Task: estimate the r2SCAN result for Li2CeAgBi2 [P-3m1].
Answer: effective hole mass parallel to the ab plane 0.84 m₀ and hole effective mass along c 0.40 m₀